Computed values

WMoO6 (P4cc) (-0.5% biaxial strain in the (001) plane) was studied in SevenNet-0 (machine-learned potential), where its energy relative to the unstrained cell equals 0.144 meV/atom and its mean in-plane stress, positive in tension equals -0.358 GPa.
enargite-type Cu3PSe4 (+1% biaxial strain in the (100) plane, other dimensions held) was studied in PBEsol, where its energy relative to the unstrained cell equals 1.925 meV/atom and its mean in-plane stress, positive in tension equals 1.670 GPa.
Within PET-OMAD-S (machine-learned potential), Ta2NbSi6 (C222) (+2.4% biaxial strain in the (001) plane) is found to have an energy relative to the unstrained cell of 16.41 meV/atom and a mean in-plane stress, positive in tension of 7.308 GPa.
Within PET-OMAD-S (machine-learned potential), Hf2ZrTiO8 (C222) (+3.6% biaxial strain in the (001) plane) is found to have an energy relative to the unstrained cell of 19.00 meV/atom and a mean in-plane stress, positive in tension of 6.409 GPa.